DFT results

## Bi$_{5}$In$_{2}$O$_{12}$ (space group C2/m)
Meep, on r2SCAN results
extinction ratio of the wire-grid polariser at a wavelength of 365 nm: 4.9 dB
wire-grid polarizer transmittance at 365 nm: 85 %

## Cu$_{2}$SiTe$_{3}$ (space group Cc)
Meep, on r2SCAN+rVV10 with the gap of HSE06 results
extinction ratio of the wire-grid polariser at a wavelength of 365 nm: 26.1 dB
wire-grid polarizer transmittance at 365 nm: 67 %

## MnAl$_{3}$ (space group I4/mmm)
Meep, on r2SCAN results
extinction ratio of the wire-grid polariser at a wavelength of 365 nm: 35.4 dB
wire-grid polarizer transmittance at 365 nm: 67 %

## Mn$_{3}$CoSi$_{4}$ (space group R3)
Meep, on r2SCAN results
extinction ratio of the wire-grid polariser at a wavelength of 365 nm: 26.7 dB
wire-grid polarizer transmittance at 365 nm: 66 %

## BaBi$_{2}$O$_{5}$ (space group Cmcm)
Meep, on r2SCAN results
extinction ratio of the wire-grid polariser at a wavelength of 365 nm: 4.5 dB
wire-grid polarizer transmittance at 365 nm: 78 %

## 2H-tantalum disulfide
Meep, on r2SCAN results
extinction ratio of the wire-grid polariser at a wavelength of 365 nm: 17.8 dB
wire-grid polarizer transmittance at 365 nm: 72 %

## MnFeSn$_{4}$ (space group I422)
Meep, on r2SCAN results
extinction ratio of the wire-grid polariser at a wavelength of 365 nm: 36.2 dB
wire-grid polarizer transmittance at 365 nm: 70 %

## Sr$_{2}$Au$_{6}$Zn$_{3}$ (space group R$\bar{3}$c)
Meep, on r2SCAN results
extinction ratio of the wire-grid polariser at a wavelength of 365 nm: 14.8 dB
wire-grid polarizer transmittance at 365 nm: 59 %

## Hf$_{2}$CO (space group R$\bar{3}$m)
Meep, on r2SCAN results
extinction ratio of the wire-grid polariser at a wavelength of 365 nm: 10.3 dB
wire-grid polarizer transmittance at 365 nm: 58 %

## Co$_{13}$Pt$_{3}$ (space group P$\bar{6}$m2), gap: HSE06, wavelength: 365, period: 100, width: 30, height: 150
Meep, on PBEsol results
extinction ratio of the wire-grid polariser at a wavelength of 365 nm: 28.2 dB
wire-grid polarizer transmittance at 365 nm: 72 %

## Cu$_{2}$ZrAl (space group P4/mmm)
Meep, on r2SCAN results
extinction ratio of the wire-grid polariser at a wavelength of 365 nm: 31.2 dB
wire-grid polarizer transmittance at 365 nm: 66 %

## Y$_{5}$Mo$_{2}$O$_{12}$ (space group C2/m)
Meep, on r2SCAN with the gap of HSE06 results
extinction ratio of the wire-grid polariser at a wavelength of 365 nm: 0.1 dB
wire-grid polarizer transmittance at 365 nm: 96 %

## 9R lithium (space group R$\bar{3}$m)
Meep, on r2SCAN results
extinction ratio of the wire-grid polariser at a wavelength of 365 nm: 3.7 dB
wire-grid polarizer transmittance at 365 nm: 53 %

## cubic indium nitride
Meep, on r2SCAN results
extinction ratio of the wire-grid polariser at a wavelength of 365 nm: 7.2 dB
wire-grid polarizer transmittance at 365 nm: 81 %

## Mn$_{2}$Co$_{3}$Si (space group Cmmm)
Meep, on r2SCAN results
extinction ratio of the wire-grid polariser at a wavelength of 365 nm: 38.4 dB
wire-grid polarizer transmittance at 365 nm: 65 %

## L10 manganese aluminum
Meep, on r2SCAN results
extinction ratio of the wire-grid polariser at a wavelength of 365 nm: 33.1 dB
wire-grid polarizer transmittance at 365 nm: 65 %

## ZnGa$_{3}$ON$_{3}$ (space group P1)
Meep, on r2SCAN with the gap of HSE06 results
extinction ratio of the wire-grid polariser at a wavelength of 365 nm: 2.5 dB
wire-grid polarizer transmittance at 365 nm: 90 %

## Sc5SiTe5 (space group C2/m)
Meep, on r2SCAN+rVV10 results
extinction ratio of the wire-grid polariser at a wavelength of 365 nm: 23.4 dB
wire-grid polarizer transmittance at 365 nm: 66 %

## Pr$_{2}$Ga$_{2}$Ge (space group Immm)
Meep, on r2SCAN results
extinction ratio of the wire-grid polariser at a wavelength of 365 nm: 30.9 dB
wire-grid polarizer transmittance at 365 nm: 67 %

## NpPt4Ag (space group F-43m)
Meep, on r2SCAN+rVV10 results
extinction ratio of the wire-grid polariser at a wavelength of 365 nm: 28.6 dB
wire-grid polarizer transmittance at 365 nm: 67 %

## Sc$_{5}$Zn$_{2}$Sb (space group I4/mcm)
Meep, on r2SCAN results
extinction ratio of the wire-grid polariser at a wavelength of 365 nm: 22.9 dB
wire-grid polarizer transmittance at 365 nm: 65 %

## Nd$_{6}$IrO$_{12}$ (space group R$\bar{3}$)
Meep, on r2SCAN with the gap of HSE06 results
extinction ratio of the wire-grid polariser at a wavelength of 365 nm: 10.3 dB
wire-grid polarizer transmittance at 365 nm: 71 %

## Ni$_{2}$MnGa (space group I4/mmm), gap: HSE06, wavelength: 365, period: 100, width: 30, height: 150
an index that was given by hand results
remark: with an index that was given by hand
extinction ratio of the wire-grid polariser at a wavelength of 365 nm: 24.3 dB
wire-grid polarizer transmittance at 365 nm: 66 %
index of refraction of the film at 365 nm: 1.93
imaginary refractive index k of the film at 365 nm: 2.59

## HoFeCoGe$_{2}$ (space group I$\bar{4}$m2)
Meep, on r2SCAN results
extinction ratio of the wire-grid polariser at a wavelength of 365 nm: 27.2 dB
wire-grid polarizer transmittance at 365 nm: 65 %

## LiFe$_{6}$Ge$_{4}$ (space group R$\bar{3}$m)
Meep, on r2SCAN results
extinction ratio of the wire-grid polariser at a wavelength of 365 nm: 29.5 dB
wire-grid polarizer transmittance at 365 nm: 65 %

## Sr$_{3}$Bi$_{2}$Nb$_{3}$O$_{14}$ (space group P$\bar{1}$)
Meep, on r2SCAN with the gap of HSE06 results
extinction ratio of the wire-grid polariser at a wavelength of 365 nm: 1.6 dB
wire-grid polarizer transmittance at 365 nm: 91 %

## Sc3IrC4 (space group C2/m)
Meep, on r2SCAN results
extinction ratio of the wire-grid polariser at a wavelength of 365 nm: 28.3 dB
wire-grid polarizer transmittance at 365 nm: 65 %

## Au$_{3}$Cd (space group Pm$\bar{3}$m)
Meep, on r2SCAN results
extinction ratio of the wire-grid polariser at a wavelength of 365 nm: 18.5 dB
wire-grid polarizer transmittance at 365 nm: 63 %

## Au$_{2}$TiIn (space group Fm$\bar{3}$m)
Meep, on r2SCAN results
extinction ratio of the wire-grid polariser at a wavelength of 365 nm: 29.7 dB
wire-grid polarizer transmittance at 365 nm: 65 %

## TbHg2 (space group P6/mmm)
Meep, on r2SCAN+D4 results
extinction ratio of the wire-grid polariser at a wavelength of 365 nm: 30.5 dB
wire-grid polarizer transmittance at 365 nm: 66 %

## Hg2SeS (space group P3221)
Meep, on r2SCAN with the gap of HSE06 results
extinction ratio of the wire-grid polariser at a wavelength of 365 nm: 13.8 dB
wire-grid polarizer transmittance at 365 nm: 75 %

## SrCaCu(PO$_{4}$)$_{2}$ (space group P$\bar{1}$)
Meep, on r2SCAN+U with the gap of HSE06 results
extinction ratio of the wire-grid polariser at a wavelength of 365 nm: 0.0 dB
wire-grid polarizer transmittance at 365 nm: 96 %